According to LDA, VMoN$_2$ (P4/mmm, No. 123) has a magnetic moment of 0.00 Bohr magnetons per atom. According to GGA-PBEsol, Sr2GeMnO6 (P-3m1) (at 4.5 GPa) (remark: not the ground state) has a magnetic moment of 0.30 Bohr magnetons per atom. According to LDA, monoclinic VInP2Cl2 (No. 6) (+1% biaxial strain parallel to (100)) has a magnetic moment of 0.33 Bohr magnetons per atom. According to r²SCAN, Li$_4$MnTe$_3$O$_{12}$ (P2, No. 3) has a magnetic moment of 0.15 Bohr magnetons per atom. At the GGA-PBEsol level, VCuBr$_2$F (P2/m, No. 10) (under an applied pressure of 10 GPa) shows a magnetic moment of 0.58 Bohr magnetons per atom. At the PBE+U level, CsRbVF$_7$ (Pmmn, No. 59) shows a magnetic moment of 0.00 Bohr magnetons per atom. According to RPBE, tetrataenite (FeNi) (-1% equibiaxial strain in (001)) has a magnetic moment of 1.62 Bohr magnetons per atom. Experiment gives unstrained Fe0.5Ni0.5 (alloy, Fm-3m) a saturation moment per atom of 1.56 μB (single crystal, 300 K, disordered, volume magnetization). According to GGA-PBE, Mn2RuCo (Pmmm) (on the lattice of Mn2FeCo) has a magnetic moment of 1.06 Bohr magnetons per atom.